First-principles data

P42/nmc-phase ZrO2 whose cation sites are 12.5% Al and whose O sites are 3.12% vacant, the vacancies compensating the dopant, in-plane lattice fixed to the polar phase's (001) plane at 0% biaxial strain, most stable orientation of this phase, one Zr28Al4O62 special quasirandom structure | r2SCAN+rVV10 (remark: not checked against measurements; the tetragonal cell is distorted, and is tetragonal only on average) | mean optical permittivity: 4.81